Crystal	Case	Method	Remark	ΔH(298 K) relative to separated reactants [kJ/mol]
initial complex of Co(CH2CHCH2)(CO)3 with Zn(C2H5)2 on the gas-phase ligand-exchange pathway to Co(C2H5)(CO)3 + Zn(CH2CHCH2)(C2H5)	spin singlet	ωB97M-V//ωB97X-D3(BJ)	not checked against measurements	21.4
reactant complex of the gas-phase ligand exchange WO2Cl2 + SiH3N(CH3)2 → WO2(N(CH3)2)Cl + SiH3Cl	spin singlet	r2SCAN-D4//ωB97X-D3(BJ)	not checked against measurements	-67.3
reactant complex of the gas-phase reaction Ru(tmm)(CO)2 + Si(OOH)(OSiH3)3 → RuH(OOSi(OSiH3)3)(tmm)(CO)2	singlet; second reactant: a molecular model of a hydroperoxide; surface modeled: silica; tmm: trimethylenemethane	PBE0-D3(BJ)//ωB97X-D3(BJ)	not checked against measurements	-142.9
product complex of the gas-phase reaction Si(OCH3)3(CH2CH2CH3) + Si(OH)(NH2)3 → Si(NH2)3(OSi(OCH3)2(CH2CH2CH3)) + CH3OH	singlet; second reactant: a molecular model of a silanol on nitride; surface modeled: silicon nitride	PBE0-D3(BJ)//ωB97X-D3(BJ)	not checked against measurements	-64.5